[HSE06] bixbyite In2O3 [Ia-3], N on O's site next to Ti on In's site, charge +1, spin 1/2, on the In site with 6 O at a mean 2.19 Å, about C1 symmetry (remark: this charge is never the stable one): spin population summed over all In atoms = 0.00 electrons, spin population summed over all N atoms = 0.82 electrons, spin population summed over all O atoms = 0.21 electrons, spin population summed over all Ti atoms = -0.03 electrons